Calculations on L12 InNi3 with WC yield a density of states within about 0.2 eV of the Fermi level of 1.027 states/eV per atom, a mean Fermi velocity of 2.315 10⁵ m/s, a spin polarisation near the Fermi level of -47.38 % and a largest spin moment on one atom of 0.255 μB. With r²SCAN, we obtain for rhombohedral CdGePAs (No. 160) a density of 4.920 g/cm³, a mean distance to the nearest neighbour of 2.391 Å, a lattice constant a of 4.114 Å, a lattice constant c of 20.10 Å and a mean distance from the Ge site to its 4 nearest neighbours of 2.495 Å. With BEEF-vdW, we obtain for Zn6SSeTe4 (P3m1) (remark: doubtful: it includes the strain energy of another functional's geometry) an energy of formation of -0.5 eV/atom. With PET-OMat-S (machine-learned potential), we obtain for Rb4SSe (P4/mmm) a lowest optical phonon at the zone centre (negative if imaginary) of 42.13 cm⁻¹.